* hydroxylated wz-ZnO(0001) (5.6 μ-OH nm⁻²), surface Zn atom (bonded to 4 O; 1.3 Å below the adsorbate-free surface's top heavy atom; one of 3 alike) beside reacted AlMe3 (split into C2H6Al (on O) and CH3 (on Zn)), surface coverage 0.92 nm⁻²: PBEsol ΔSCF on r²SCAN+rVV10 geometries (remark: its lab check passed, but had no case like this; the slab has an unscreened polarization field; the slab's own field lowers the top's lines by roughly 0.2 eV against the substrate's; its calibration, in a metal, may not carry over; other products may be lower) Zn 2p3/2 binding energy (referenced to the vacuum level of the adsorbate-free surface, calibrated to one measured line) 1024.37 eV
* a-Al$_{2}$O$_{3}$ functionalized with OH at 7.2 groups/nm², Zn atom (in C2H5Zn; bonded to C, and to 2 O of the surface) of the adsorbed product of the step O-H* + ZnEt2 → O-ZnEt* + C2H6, surface coverage 0.90 nm⁻²: HSE06 ΔSCF on r²SCAN+rVV10 geometries (remark: its lab check passed, but had no case like this; one small patch, and a learned potential made the glass; the surface is metastable, as it has a lower form; its calibration, in a metal, may not carry over; the product may have lower forms) Zn 2p3/2 binding energy (referenced to the vacuum level of the adsorbate-free surface, calibrated to one measured line) 1027.75 eV
* clean rutile TiO$_{2}$(110), Zn atom (in C2H5Zn; bonded to C, and to 2 O of the surface) of the adsorbed product of the step ZnEt2 → ZnEt* + Et*, surface coverage 0.87 nm⁻²: r²SCAN ΔSCF on r²SCAN+rVV10 geometries (remark: its lab check passed, but had no case like this; its calibration, in a metal, may not carry over; the product may have lower forms) Zn 2p3/2 binding energy (referenced to the vacuum level of the adsorbate-free surface, calibrated to one measured line) 1027.72 eV
* uncovered (0001) face of cobalt, Zn atom (in CH3Zn; bonded to C, and to 3 Co of the surface) of reacted ZnMe2 (split into CH3Zn (on Co) and CH3 (on Co)), surface coverage 1.19 nm⁻²: PBEsol ΔSCF on r²SCAN+rVV10 geometries (remark: its lab check passed, but had no case like this; its calibration, in a metal, may not carry over; other products may be lower) Zn 2p3/2 BE (vs. E$_{F}$, one-point calibration to experiment) 1021.09 eV